DFT results

| crystal | symmetry | case | method | resistivity from phonons at 300 K (in the basal plane) [μΩ cm] | resistivity from phonons at 300 K (along c) [μΩ cm] | electron-phonon coupling constant λ | electrons' mean free path at 300 K [nm] |
|---|---|---|---|---|---|---|---|
| V3SnC2 | P63/mmc | on the lattice of V3AlC2 | DFT-PBEsol | 24.50 | 66.26 | 0.584 | 3.335 |